DFT (PBEsol) run on Cs2NbBr6 (C2/m), on the lattice of Tl2NbBr6 finished: density of states within about 0.2 eV of the Fermi level = 0.915 states/eV per atom
hybrid DFT (HSE06) run on Tl₂CdSiS₄ (I-42m, tetragonal), on the lattice of Tl2CdGeS4 finished: computed band gap = 1.76 eV
PET-OMAD-S (machine-learned potential) run on Ba₂HgP₂ (Cmc2₁, orthorhombic) finished: formation energy = -0.85 eV per atom
MACE-MPA-0 (machine-learned potential) run on Co₄Ga₃Ge (R-3m, rhombohedral) finished: bulk modulus = 180 GPa
DFT (PBEsol) run on Y₃Au₂Ag₃ (P-62m, hexagonal), +2% uniaxial strain along [11-20] finished: volume = 22.0 Å³ per atom
optB88-vdW run on Ca₂Pd₃AgSn₄ (P-4m2, tetragonal) (remark: doubtful: the k-mesh, or the interpolation on it, may be too coarse) finished: density of states within about 0.2 eV of the Fermi level = 0.453 states/eV per atom
DFT (PBEsol) run on HgCd5S2Te4 (P3m1) finished: shear modulus (Hill average) = 13.77 GPa, Young's modulus (Hill average) = 37.53 GPa, elastic constant C11 = 64.24 GPa, elastic constant C12 = 37.89 GPa, elastic constant C13 = 32.29 GPa, elastic constant C33 = 76.20 GPa
PET-MAD-S 1.6 (machine-learned potential) run on CdTiWO₆ (P-31c, trigonal) finished: volume = 12.1 Å³ per atom
DFT (LDA) run on Ti3Ga2 (P4/mbm) finished: bulk modulus = 139 GPa
SevenNet-l3i5 (machine-learned potential) run on SrHgS₂O₈ (R-3, rhombohedral) finished: volume = 13.5 Å³ per atom
WC run on MnPtNiGa (F-43m, cubic), at 4 GPa finished: magnetic moment = 1.01 μB per atom
MACE-MPA-0 (machine-learned potential) run on Ba₄SiGe₃ (Cm, monoclinic), -1.6% uniaxial strain along [010] finished: energy relative to the unstrained cell = 1.226 meV/atom, uniaxial stress, positive in tension = -0.753 GPa
hybrid DFT (HSE06) run on Sr3Zn (P4/mmm), +1% biaxial strain in the (001) plane finished: computed band gap = 0.00 eV
mBEEF run on Sr₂Pt₃LiBi₄ (P-4m2, tetragonal) (remark: doubtful: it includes the strain energy of another functional's geometry) finished: formation energy = -0.71 eV per atom
DFT (r2SCAN) run on PtCo₃Ni (R3m, rhombohedral), +0.75% uniaxial strain along [010] finished: density of states within about 0.2 eV of the Fermi level = 0.954 states/eV per atom, spin polarisation near the Fermi level = -71.25 %, largest spin moment on one atom = 1.961 μB
r2SCAN+rVV10 run on D019 Ti₃Al, +3.6% shear strain between [1-100] and [0001] finished: energy relative to the unstrained cell = 4.585 meV/atom, shear stress = 2.475 GPa